First-principles data

r²SCAN+rVV10 predicts that orthorhombic CeEuAgTe3 in Cmcm has a volume magnetization μ_0M of 0.49 T.

r²SCAN+rVV10 gives tetragonal SrCoGa in P4/nmm a L* of 77, a colour parameter a* of 1, a yellowness (b*) of 8 and a CIELAB chroma C* of 8.

r²SCAN+rVV10 gives SrSb2S4 in Cc a mean atomic volume of 25.5 Å³/atom.

r²SCAN+U gives hexagonal calcium manganite in P6_322 an energy above the convex hull of 25 meV per atom and a mass density of 3.76 g/cm3.

r²SCAN+rVV10 gives CaLa4Sb5 in Immm an enthalpy of formation of -1.38 eV/atom.

r²SCAN+U+rVV10 predicts that monoclinic TlAgVI6 in C2 has a n(Tl 6s) per atom summed over filled states of 1.9, a band center ε_6s − E_VBM of occupied Tl states of -4.42 eV, a n(Tl 6p) per atom summed over filled states of 1.0, a n(Ag 4d) per atom summed over filled states of 9.7, a band center ε_4d − E_VBM of occupied Ag states of -3.68 eV and a n(V 3d) per atom summed over filled states of 3.6.

r²SCAN+U+rVV10 gives monoclinic NaPbMnCl6 in C2 an electron band mass of 2.50 m0.

r2SCAN meta-GGA predicts that tetragonal SrMgAu in P4/nmm has an interband imaginary permittivity ε″ at 0.5 eV of 59, an interband imaginary permittivity ε″ at 0.75 eV of 22, an interband imaginary permittivity ε″ at 1 eV of 15, an interband imaginary permittivity ε″ at 1.25 eV of 20, an interband imaginary permittivity ε″ at 1.5 eV of 20 and an interband imaginary permittivity ε″ at 2 eV of 13.

r2SCAN meta-GGA predicts that Ta5Mo4Co in P4/mmm has a main component V_zz of the EFG tensor at Co of -3.51 ×10²¹ V/m², an asymmetry parameter of the electric field gradient at Co of 0.00, an absolute value of the nuclear quadrupole coupling constant of cobalt of 35.6 MHz and a highest Co NQR frequency of 7.63 MHz.

r2SCAN meta-GGA predicts that monoclinic Ni2Pt6Ga in C2/m has a main component V_zz of the EFG tensor at Ni of 2.41 ×10²¹ V/m², an asymmetry parameter of the electric field gradient at Ni of 0.78, an absolute value of the nuclear quadrupole coupling constant of nickel of 9.46 MHz, a highest Ni NQR frequency of 5.18 MHz, a main component V_zz of the EFG tensor at Ga of -5.26 ×10²¹ V/m² and an asymmetry parameter of the electric field gradient at Ga of 0.58.

r2SCAN meta-GGA predicts that monoclinic CaAu2Zn3 in C2/m has a D(E_F) of 0.29 per eV per atom.

r2SCAN meta-GGA gives orthorhombic lithium cesium sulfate in Pnma an absolute value of the nuclear quadrupole coupling constant of lithium of 0.038 MHz, a highest Li NQR frequency of 0.021 MHz, a main component V_zz of the EFG tensor at S of -0.14 ×10²¹ V/m², an asymmetry parameter of the electric field gradient at S of 0.86, an absolute value of the nuclear quadrupole coupling constant of sulfur of 0.234 MHz and a highest S NQR frequency of 0.131 MHz.

r2SCAN meta-GGA gives tetragonal Y2Rh5ZnGe2 in P4/mbm a main component V_zz of the EFG tensor at Y of -5.62 ×10²¹ V/m², an asymmetry parameter of the electric field gradient at Y of 0.56, a main component V_zz of the EFG tensor at Zn of 0.23 ×10²¹ V/m², an asymmetry parameter of the electric field gradient at Zn of 0.00, an absolute value of the nuclear quadrupole coupling constant of zinc of 0.692 MHz and a highest Zn NQR frequency of 0.208 MHz.

r²SCAN+rVV10 gives PbInNpBr6 in P-31c an enthalpy of formation of -1.32 eV/atom.

r²SCAN+U predicts that FrTiVF6 in Imma has a volume magnetization μ_0M of 0.31 T.

r²SCAN+rVV10 predicts that monoclinic NaAg2PtBr8 in P2/m has an optical dielectric constant (real part, 633 nm) of 5.0 and an ε″(633 nm) of 2.7.